Computed values

crystal  symmetry  case  theory  remark  result
4H-silicon carbide  -  pair made of a vacant carbon site and a vanadium substitutional on silicon, 4H polytype, charge +1, spin 1, on the hexagonal site of C and the hexagonal site of Si, about C3v symmetry, nucleus: Si with 4 C at 1.88 to 1.89 Å, 3.28 Å from the atom with the most spin, mean of 3 alike  r²SCAN on HSE06 geometries  -  Voronoi atomic spin population ρ 0.005 electrons
C  Fd-3m  Co on C's site, charge 0, spin 1/2, about C2v symmetry, nucleus: C with 4 C at 1.53 to 1.55 Å, 3.84 Å from the atom with the most spin, mean of 4 alike  r²SCAN on HSE06 geometries  -  Voronoi atomic spin population ρ 0.008 electrons
monoclinic hafnium dioxide  -  yttrium–tantalum complex (Y_Hf–Ta_Hf), charge -1, spin 1/2, about C1 symmetry, nucleus: Y with 7 O at 2.17 to 2.36 Å, part of the defect, 3.31 Å from the atom with the most spin  PBEsol on HSE06 geometries  -  Voronoi atomic spin population ρ 0.002 electrons
hexagonal La2O3  P-3m1  C on O's site, charge 0, spin 1, on the O site with 6 La at a mean 2.73 Å, about C2h symmetry, nucleus: La with 7 O at 2.36 to 2.74 Å, 5.14 Å from the atom with the most spin, mean of 4 alike  r²SCAN on HSE06 geometries  -  Voronoi atomic spin population ρ 0.001 electrons
zinc-blende GaP  F-43m  Ti on Ga's site, charge 0, spin 1/2, about D2 symmetry, nucleus: Ga with 4 P at 2.36 Å, 3.87 Å from the atom with the most spin, mean of 4 alike  r²SCAN on HSE06 geometries  -  Voronoi atomic spin population ρ 0.009 electrons
silicon  -  selenium–boron complex (Se_Si–B_Si), charge 0, spin 1/2, about Cs symmetry, nucleus: Si with 4 Si at 2.36 to 2.37 Å, 5.87 Å from the atom with the most spin, mean of 2 alike  HSE06  probably depends on the cell's size  Voronoi atomic spin population ρ 0.006 electrons; integrated s spin density inside the atomic PAW sphere 0.002 electrons; p-orbital spin population in the atom's PAW sphere 0.001 electrons
HZO  Pc, No. 7  sulfur substitutional on oxygen (S_O), polar orthorhombic phase, Hf and Zr in alternate (001) planes, charge +3, spin 1/2, on the O site with 2 Hf and 1 Zr at a mean 2.11 Å, about C1 symmetry, nucleus: Hf with 7 O at 2.06 to 2.35 Å and 1 S at 2.97 Å, 2.97 Å from the atom with the most spin  DD-PBE0 on HSE06 geometries  this charge is never the stable one  Voronoi atomic spin population ρ 0.001 electrons
α-aluminium oxide  R-3c, No. 167  osmium substitutional on aluminum (Os_Al), charge 0, spin 1/2, about C3 symmetry, nucleus: Os with 6 O at 2.02 to 2.04 Å, part of the defect and with the most spin  DD-PBE0 on HSE06 geometries  -  Voronoi atomic spin population ρ 0.795 electrons
rutile germanium oxide  -  technetium substitutional on germanium (Tc_Ge), charge 0, spin 3/2, about D2h symmetry, nucleus: Tc with 6 O at 1.97 to 1.98 Å, part of the defect and with the most spin  DD-PBE0 on HSE06 geometries  -  Voronoi atomic spin population ρ 2.379 electrons
zinc-blende GaAs  F-43m  C on As's site next to Ga on As's site, charge 0, spin 1/2, about Cs symmetry, nucleus: Ga with 3 As at 2.41 to 2.48 Å and 1 Ga at 2.52 Å, 2.52 Å from the atom with the most spin, mean of 2 alike  HSE06  probably depends on the cell's size  Voronoi atomic spin population ρ 0.135 electrons; integrated s spin density inside the atomic PAW sphere 0.013 electrons; p-orbital spin population in the atom's PAW sphere 0.104 electrons; d contribution to the site's PAW-sphere spin magnetisation 0.011 electrons
monoclinic zirconium oxide  P21/c, No. 14  fluorine–chlorine complex (F_O–Cl_O), charge +1, spin 1/2, on the O site with 3 Zr at a mean 2.09 Å and the O site with 3 Zr at a mean 2.09 Å, about C1 symmetry, nucleus: F with 3 Zr at 2.17 to 2.30 Å, part of the defect, 2.3 Å from the atom with the most spin  r²SCAN on HSE06 geometries  -  Voronoi atomic spin population ρ 0.034 electrons
rutile stannic oxide  -  palladium substitutional on tin (Pd_Sn), charge +1, spin 1/2, about C2v symmetry, nucleus: Pd with 6 O at 1.95 to 2.00 Å, part of the defect, 1.95 Å from the atom with the most spin  r²SCAN on HSE06 geometries  -  Voronoi atomic spin population ρ 0.249 electrons
gallium(III) nitride  -  fluorine–beryllium complex (F_i–Be_Ga), charge -1, spin 1/2, about Cs symmetry, nucleus: F with 1 Be at 1.54 Å, part of the defect, 2.05 Å from the atom with the most spin  r²SCAN on HSE06 geometries  -  Voronoi atomic spin population ρ 0.106 electrons
cubic yttrium(III) oxide  Ia-3, No. 206  vacancy–hafnium complex (Vac_Y–Hf_Y), charge -1, spin 1/2, on the Y site with 6 O at a mean 2.28 Å and the Y site with 6 O at a mean 2.28 Å, about C1 symmetry, nucleus: Y with 6 O at 2.11 to 2.40 Å, 2.4 Å from the atom with the most spin  DD-PBE0 on HSE06 geometries  this charge is never the stable one  Voronoi atomic spin population ρ -0.005 electrons
diamond-cubic Ge  Fd-3m  Al on Ge's site next to S on Ge's site, at the measured lattice, charge 0, spin 1/2, about C3v symmetry, nucleus: Ge with 4 Ge at 2.45 Å, 3.92 Å from the atom with the most spin, mean of 6 alike  r²SCAN on HSE06 geometries  the cell is far too small for this state; sensitive to the k-mesh  Voronoi atomic spin population ρ 0.016 electrons